Computed values

4H-SiC (P6_3mc, #186), V_C-P_Si pair, 4H polytype, charge 0, spin 1/2, on the quasi-cubic site of C and the quasi-cubic site of Si, about Cs symmetry, nucleus: C with 1 P at 1.86 Å and 3 Si at 1.89 to 1.91 Å, 4.78 Å from the atom with the most spin
functional: HSE
¹³C hyperfine A-tensor eigenvalue closest to zero: 7.68 MHz
¹³C hyperfine principal value A_2 (intermediate in magnitude): 7.93 MHz
largest-magnitude principal component of the carbon-13 HFC tensor: 13.3 MHz
core-polarization contribution to the ¹³C isotropic hyperfine coupling constant: -1.83 MHz